The etch step *In + *PH + HCl(g) + H2O(g) → *In-Cl + *PH-H + H2O(g) (HCl splitting its H-Cl bond over In and PH, with H2O as the proton's relay) on InP(100)-(2×2), ending in P dimers with one H each (1.39 nm² supercell) was studied in r2SCAN+rVV10, where its indium-chlorine distance in the transition-state geometry, for the bond that forms equals 2.80 Å, its oxygen-hydrogen distance in the transition-state geometry, for the bond that forms equals 1.06 Å, its phosphorus-hydrogen distance in the transition-state geometry, for the bond that forms equals 1.89 Å, its r(Cl-H) at the TS, bond broken equals 1.79 Å, its r(O-H) at the TS, bond broken equals 1.11 Å and its lower bound on the magnitude of the transition-state imaginary frequency equals 154 cm^-1.